{"compound": "β-Si3N4(0001) functionalized with NH2 at 6.0/nm² and NH at 6.0/nm²", "system": "band of the rock of CH3 bonded to Si (the 3rd highest in wavenumber of 3 such; 2 modes per cell) at the reacting site after the step N-H* + SiMe3Cl → N-SiMe2Cl* + CH4, cell covering 1.5 square nanometres", "method": "PBEsol", "remark": "such values missed their lab check in r2SCAN+rVV10; the product may have lower forms", "harmonic wavenumber (intensity-weighted mean) [cm-1]": 681}